First-principles data

Task: estimate the hybrid DFT (HSE06) result for a defect pair of a N substitutional on O and an Y substitutional on Zr in monoclinic ZrO₂ [P2₁/c, No. 14] (charge +3, spin 1/2, on the O site with 3 Zr at a mean 2.09 Å, about C1 symmetry, nucleus: Zr with 7 O at 2.02 to 2.35 Å, 3.15 Å from the atom with the most spin) (remark: the isotropic part lacks core polarization).
Answer: axial hyperfine parameter b of ⁹¹Zr (defined by A∥ = a + 2b) -2.22 MHz